Simulation summary

PBE run on EuGe2-type BaSi2, Ba(i)⁰, Si-rich environment, 54 atoms per supercell finished: defect formation energy = 5.0 eV
PBE run on tetragonal Al5Co4Ni in P4/m, V(Co)⁰, pure-element reservoirs, 30-atom supercell finished: defect formation energy = 0.9 eV
LDA run on trigonal MoP3TaW in P3m1, Mo(W)⁰, pure-element reservoirs, 24-atom supercell finished: defect formation energy = -0.5 eV
PBE run on trigonal CdS4Zn3 in P3m1, Cd(Zn)⁰ (site 1 of 3), pure-element reservoirs, 32-atom supercell (remark: doubtful: it includes the strain energy of another functional's geometry) finished: defect formation energy = 0.7 eV